## 2×1-reconstructed Si(100) slab with both atoms of every dimer singly Cl-terminated, C atom (in C2H6In; bonded to 3 H and In; one of 2 alike) of reacted InMe3 (split into C2H6ClIn (with Cl from the slab, with no bond to the surface) and CH3 (on Si)), coverage 0.85 per nm²
PBEsol ΔSCF on r²SCAN+rVV10 geometries results
remark: its lab check passed, but had no case like this; other products may be lower
C 1s XPS peak position on a binding-energy scale zeroed at the adsorbate-free surface's vacuum level and calibrated with one measured line: 289.20 eV

## CN adsorbed on Ru(10-15), 1.35 nm² cell
optB88-vdW//rev-vdW-DF2 results
mean energy of formation per adspecies at a surface density of 0.7 nm⁻², relative to CH4(g), NH3(g) and H2(g): 0.80 eV
mean energy of formation per adspecies at a surface density of 3.0 nm⁻², relative to CH4(g), NH3(g) and H2(g): 0.98 eV
mean energy of formation per adspecies at a surface density of 5.9 nm⁻², relative to CH4(g), NH3(g) and H2(g): 1.35 eV
mean energy of formation per adspecies at a surface density of 7.4 nm⁻², relative to CH4(g), NH3(g) and H2(g): 1.54 eV
mean energy of formation per adspecies at a surface density of 8.9 nm⁻², relative to CH4(g), NH3(g) and H2(g): 1.74 eV

## Mg/Si co-substituted wurtzite GaN with cation-site fractions of 16.7% Mg and 16.7% Si, (0001) film at +2% biaxial strain, one quasi-random Ga32Mg8Si8N48 cell
r2SCAN results
remark: not checked against measurements
kt²: 4.3 %

## the aqueous equilibrium C3H8NO2S⁺ ⇌ C3H7NO2S + H⁺, ligand, in any protonation state: L-cysteinate
r²SCAN-D4/SMD//B3LYP-D4 with 12 explicit outer waters results
remark: the method's mean absolute error on like measurements is 2.0 log units
pKa (25 °C): 0.5

## the gas-phase reaction AlH(CH3)2 → Al(CH2)(CH3) + H2
transition-state theory on r²SCAN-D4//PBE0-D3(BJ) with Lindemann falloff results
remark: the same calculation in ωB97M-V missed its lab check on main-group rates
common logarithm of the gas-phase rate coefficient in s⁻¹ at 300 °C, N2 pressure 100 Pa: -12.0

## amorphous ternary oxide containing indium and gallium in a mole ratio of 1 to 1, Ga atom (bonded to 4 O; to 5 O without the defect; 2.65 Å from the defect) at an O vacancy holding one H (charge -1; as H on metal; the missing O was bonded to 3 In and 1 Ga; nearest metals Ga at 1.7 Å, In at 1.8 Å, In at 2.5 Å, Ga at 3.6 Å and Ga at 3.7 Å)
r2SCAN results
remark: such values missed their lab check; a learned potential made the glass; metals trap two of the electrons, and in HSE06 such forms are almost never as stable as charge +1
quadrupole interaction constant C_Q of the ⁷¹Ga nucleus: 26.5 MHz
electric field gradient asymmetry parameter: 0.56

## gaseous AlH(NMe2)2, name: bis(dimethylamido)hydridoaluminium
binary-encounter-Bethe (BEB) theory on Hartree-Fock orbitals with an ωB97M-V threshold results
remark: not checked against measurements
total electron impact ionisation cross-section at 10 eV: 0.427 Å²
total electron impact ionisation cross-section at 12 eV: 1.07 Å²
total electron impact ionisation cross-section at 15 eV: 2.68 Å²
total electron impact ionisation cross-section at 20 eV: 6.68 Å²
total electron impact ionisation cross-section at 30 eV: 12.7 Å²
total electron impact ionisation cross-section at 50 eV: 17.7 Å²

## amorphous multicomponent oxide with In, Ga and Zn cations in a mole ratio of 10:1:1, O atom (bonded to 3 In and 1 Zn; to 2 In and 1 Zn without the defect; 3.26 Å from the defect) at an O vacancy holding two H (charge 0; as two H on metals; the missing O was bonded to 3 In and 1 Zn; nearest metals In at 2.1 Å, In at 2.2 Å, Zn at 2.3 Å, In at 3.1 Å and In at 3.2 Å)
r2SCAN results
remark: such values missed their lab check; a learned potential made the glass
¹⁷O NMR quadrupolar coupling parameter C_Q: 2.52 MHz
electric field gradient asymmetry parameter: 0.36

## product complex of the gas-phase ligand exchange SiH3N(CH3)2 + Al(CH3)3 → SiH2(CH3)(N(CH3)2) + AlH(CH3)2, singlet
PW6B95-D3(BJ)//ωB97X-D3(BJ) results
remark: not checked against measurements
H(298 K) − ΣH(free reactants, 298 K): -107.1 kJ/mol

## AlHCl/Mo(110)
r²SCAN+rVV10//rev-vdW-DF2 results
remark: the same calculation in rev-vdW-DF2 missed its lab check; some starts fell apart, so it may be short-lived
formation energy relative to Al(s) and HCl(g): -3.02 eV

## gaseous furan
CCSD(T)//ωB97X-D3(BJ) results
vertical IP: 9.09 eV
adiabatic IP: 8.84 eV

## non-crystalline InGaZnO4, Zn atom (with a share of the trapped electrons; neighbours O at 1.94, 2.03 and 2.13 Å; nearest metal Zn at 2.48 Å; 6.02 Å from the defect) at interstitial H (charge -1; as a hydroxyl; nearest metals Zn at 2.3 Å, In at 2.4 Å, Zn at 2.4 Å, Zn at 2.5 Å and Zn at 2.8 Å)
LAK ΔSCF on r²SCAN geometries results
remark: not checked against measurements; a learned potential made the glass; it may ionize in a larger cell; metals trap two of the electrons, and in HSE06 such forms are almost never as stable as charge +1; includes a lasting rearrangement of the glass; without the cell's charged background, about 0.2 eV higher per unit of positive charge
Zn 2p chemical shift in binding energy, referenced to the average of all Zn sites in the defect-free film: -0.95 eV

## the gas-phase oxidative addition PtCl2(CO) + CH4 → PtH(CH3)Cl2(CO)
ωB97M-V//ωB97X-D3(BJ) results
remark: this method missed its lab check on transition metals' reaction enthalpies; a species has a lower, rearranged form
ΔH_rxn at 298 K: 33.1 kJ/mol
reaction free energy ΔG at 100 °C and 1 bar: 81.5 kJ/mol
reaction free energy ΔG at 200 °C and 1 bar: 94.3 kJ/mol
reaction free energy ΔG at 300 °C and 1 bar: 106.7 kJ/mol
reaction free energy ΔG at 400 °C and 1 bar: 118.8 kJ/mol

## elementary step CH2CHCC* → CHCHCC* + H* at the Al/Ir-terminated (110) surface of IrAl
harmonic transition-state theory on RPBE//rev-vdW-DF2 results
log₁₀ of the forward rate constant k_f (s⁻¹) at 200 °C: 9.9
log₁₀ of the forward rate constant k_f (s⁻¹) at 300 °C: 10.5
log₁₀ of the forward rate constant k_f (s⁻¹) at 400 °C: 11.0
log10 k_b (s⁻¹ per site, unit coverages) at 300 °C: 6.0

## gaseous ZnMe(OtBu), name: (tert-butoxo)(methyl)zinc
binary-encounter-Bethe (BEB) theory on Hartree-Fock orbitals with an ωB97M-V threshold results
remark: not checked against measurements
maximum total ionisation cross section by electron impact: 17.7 Å²
electron ionization (EI) cross-section peak energy: 80 eV

## OH-terminated amorphous Al2O3 (7.2 OH nm⁻²), tricarbonyl(cycloheptatriene)molybdenum adsorbed on a full inhibitor layer of bis(dimethylamino)dimethylsilane (bound by SiMe2(NMe2)2 + H* → SiC4H12N* + C2H7N; 1.8 per nm²), less one molecule per cell,, 1.11 nm² cell
r²SCAN+rVV10 results
remark: not checked against measurements; includes a rearrangement of the surface; one patch of a glass that a learned potential made; the slab has a lower form
molecular adsorption energy (negative if bound): -1.14 eV

## the reaction CHCHCHCHCHCHCCH* + O* → CHCHCHCHCHCHCC* + OH* on Cu(111)
harmonic transition-state theory on optB88-vdW//rev-vdW-DF2 results
remark: the same calculation in rev-vdW-DF2 missed its lab check on barriers; close to its periodic image, so may depend on the cell's size
log10 of the forward reaction rate per site in s⁻¹ at unit coverages and 200 °C: 7.6
log10 of the forward reaction rate per site in s⁻¹ at unit coverages and 300 °C: 8.6
log10 of the forward reaction rate per site in s⁻¹ at unit coverages and 400 °C: 9.4
log10 k_b (s⁻¹ per site, unit coverages) at 300 °C: 5.6

## wurtzite AlN (P63mc), defect pair of Li incorporated on the Al sublattice and B incorporated on the Al sublattice, in its lowest form at each charge
DD-r²SCAN results
remark: not checked against measurements
relaxation volume ΔV_rel of the 0 charge state: -5.6 Å³
formation energy sensitivity to equibiaxial tensile strain in the (001) plane for the defect with charge 0, ∂E_form/∂ε: 70 meV/%
strain derivative of the defect formation energy for uniaxial stress along [100] (tensile strain positive), charge state 0, minimum over defect orientations: 7 meV/%
strain sensitivity of the defect formation energy under [100] uniaxial tensile stress, signed maximum over orientations (q = 0): 46 meV/%

## Ni2Si (Pnma), 0.2 at.% excess Ni
r²SCAN + transition-state theory with r²SCAN vibrations results
remark: this method missed its lab check on diffusion in compounds; a lower path may exist
activation energy for net-transport (not tracer) diffusion of Ni along the b axis at 300 °C: 1.85 eV
log10 of the mass-transport (non-tracer) diffusion coefficient of Ni along the b axis in cm²/s at 100 °C: -27.6
log10 of the mass-transport (non-tracer) diffusion coefficient of Ni along the b axis in cm²/s at 300 °C: -20.0
log10 of the mass-transport (non-tracer) diffusion coefficient of Ni along the b axis in cm²/s at 400 °C: -17.4
pre-exponential D_0 for net mass transport of Ni along [010], non-tracer: 0.0002 cm²/s
activation volume of the non-tracer, net-transport diffusivity of Ni in the [010] direction: 0.73 atomic volumes

## nitrogen-deficient layered hexagonal GaN (no buckling allowed) with Zn at a cation fraction of 18.8% compensated by vacancies at 6.25% of the nitrogen positions, stress-free, one quasi-random Ga39Zn9N45 cell
PBEsol results
remark: the same calculation in HSE06 missed its lab check
calculated VBM–CBM gap (counting any defect levels): 0.45 eV

## amorphous ternary oxide containing indium and zinc in a mole ratio of 1 to 5, O atom (bonded to 4 Zn; 2.21 Å from the defect) at an O vacancy holding two H (charge +2; as one H on metal and a hydroxyl; the missing O was bonded to 1 In and 3 Zn; nearest metals Zn at 1.9 Å, Zn at 2.2 Å, In at 2.3 Å, Zn at 2.8 Å and Zn at 3.1 Å)
HSE06 on r²SCAN geometries results
remark: such values missed their lab check; a learned potential made the glass
¹⁷O NMR quadrupolar coupling parameter C_Q: 3.17 MHz

## Y-doped monoclinic ZrO2 (P21/c) with Y on 6.25% of cation sites and charge-compensating vacancies on 1.56% of O sites, clamped to the polar phase's (111) plane at +1% biaxial strain, in its own lowest orientation, one quasi-random Zr30Y2O63 cell
HSE06 on r²SCAN+rVV10 geometries results
remark: not checked against measurements
HOMO energy relative to the polar Pca2_1 film, anion-aligned: -0.20 eV
conduction band minimum relative to that of the polar Pca21 film (aligned at the anions): -0.02 eV

## the gas-phase dissociative electron attachment e⁻ + Si(NMe2)2 → Si(NMe2)⁻ + NMe2
B2GP-PLYP-D3(BJ)//ωB97X-D3(BJ) results
remark: not checked against measurements; a ground state's spin is unsure
0 K thermochemical limit for the reaction: 3.45 eV

## gaseous CuI, name: copper monoiodide
B2GP-PLYP-D3(BJ)//ωB97X-D3(BJ) results
remark: not checked against measurements; probably a little low, as the bonds to iodine come out too short
VEA: 1.29 eV
vertical detachment energy of the anion: 1.46 eV

## Dy2O3 (Ia-3), Y on Dy's site, on the 8a site with 6 O neighbours at a mean 2.28 Å
HSE06 results
remark: this charge state isn't settled
nearest-neighbour Y–O distance, charge state +2: 2.14 Å
displacement of Y from the lattice site in charge state +2: 0.33 Å
nearest-neighbour Y–O distance, charge state 0: 2.26 Å
displacement of Y from the lattice site in charge state 0: 0.00 Å

## non-crystalline Al2O3 layer over a non-crystalline InGaZn4O7 underlayer, In atom (bonded to 6 O at 2.15 to 2.49 Å; 3.1 Å from the defect's centre; 0.7 Å into the amorphous InGaZn4O7 from the interface) at an O vacancy with added 2 F (charge 0; 0.9 Å into the amorphous Al2O3 from the interface) in a stack
r²SCAN ΔSCF on HSE06 geometries results
remark: atoms' shifts narrowly missed their lab check; one small model of the interface
change in the same atom's In 3d binding energy on introducing the defect: 0.22 eV

## Se vacancy near the interface of amorphous HfO2 on monolayer WSe2, 1.6 Å into the monolayer WSe2 from interface 2, at a site bonded to 3 W
HSE06+D3(BJ) results
remark: one site in one model; this method missed its lab check
defect level (-1/-2) above E_V of a-HfO2: 4.02 eV
CTL (-1/-2) depth below the a-HfO2 CBM: 1.54 eV

## two-atom system of uncharged Se and Ta in free space, lowest electronic state found, spin-unrestricted
scalar-relativistic r²SCAN results
number of unpaired electrons (n_α − n_β) at r = 1.4 Å: 3

## amorphous HfO2 with 6.7 F per nm², ligand transfer F* + SiCl2(CH3)2 → Cl* + SiFCl(CH3)2, which hands Cl to a top Hf atom (originally bonded to 5 F and 1 O), 1.19 nm² cell
RPBE//r²SCAN+rVV10 results
remark: r2SCAN+rVV10 missed its lab check on barriers; a higher saddle may lie on the way; one patch of a glass that a learned potential made; the barrier may be largely the molecule's release from another site; the surface is metastable, as it has a lower form
intrinsic activation energy (relative to the adsorbed reactant): 0.81 eV
apparent activation barrier relative to the separated reactants: 0.98 eV
reverse barrier from the adsorbed products: 0.64 eV
overall activation energy with desorption included, taken as the largest climb from any state to a later one: 0.98 eV

## ferroelectric LiNbO3 (R3c), Ta incorporated on the Li sublattice, in the growth that favours it most, with chemical potentials relative to the elements of -2.05 eV for Ta and -2.02 eV for Li
r²SCAN with HSE06 band edges + a polaron self-interaction correction results
remark: not checked against measurements
ΔE_f(q = +3) with the Fermi energy at the VBM: -10.52 eV

## an adatom of O on free-standing monolayer WSe2 (2H) under 4% biaxial tension
r²SCAN+rVV10 results
remark: the same atoms are lower as another defect; not checked against measurements
binding energy of the free neutral atom to the sheet (positive if bound): 2.49 eV

## Sc-doped rutile TiO2 with 2 Sc replacing Ti and 1 O vacancy per 8 formula units, lowest arrangement found, (110) film clamped to the lattice of RuO2, space group Imm2, the ideal rutile cell's axes a ≤ b, single domain at 0 K and fixed strain
PBEsol results
remark: the same calculation in r2SCAN+rVV10 missed its lab check; for one orientation of the dopants; r2SCAN+rVV10 missed a lab check of how strain shifts anatase's soft mode; undoped rutile TiO2 comes out much too soft
polarisation response to a 1 MV/cm field normal to the film, in the more polarisable sense: 1.55 μC/cm2
energy density ∫E dP on charging to 1 MV/cm in the softer of the two out-of-plane directions: 0.77 J/cm³